First-principles data

monoclinic As2Te3(201) on a tetragonal CuGaTe2(110) substrate was studied in r2SCAN+rVV10 with HSE06 band edges, where its VBM of As2Te3 relative to CuGaTe2 equals -0.43 eV and its CBM of As2Te3 relative to CuGaTe2 equals -0.97 eV.
F-43m ScAuSn(110) on Pnma Sb2S3(100) was studied in r2SCAN+rVV10 with HSE06 band edges, where its VBM of ScAuSn relative to Sb2S3 equals 0.99 eV and its CBM of ScAuSn relative to Sb2S3 equals -0.64 eV.